DFT results

* AgKF₅, slab cut parallel to the (100) plane, thickness: approx. 13 Å, indexing: ordered cell: HISS calculated band gap 0.00 eV